amorphous TeO₂ network, reaction Te-O + NH3 → Te-NH2 + H-O of one molecule with one Te-O bond, before the molecule arrives, at one 1.95 Å bond selected for its low-energy transition state, attacked Te coordinated to 4 O, leaving O to 2 Te at 134° to that bond
functional: r2SCAN+rVV10
remark: a learned potential made the glass
net charge on the attacked Te by Bader partitioning: 2.31 e
net Bader charge on the departing O: -1.13 e

Cl elimination from adsorbed SiH₂Cl₂ to adsorbed SiH₂Cl on Si-terminated PtSi(011) (lattice axes b < a < c) carrying 15.8 preadsorbed Si/nm², periodic surface cell of 1.58 square nanometres
functional: RPBE//rev-vdW-DF2
remark: the search may have missed a lower arrangement of the layer
ETS − E(gas-phase reactant): 0.93 eV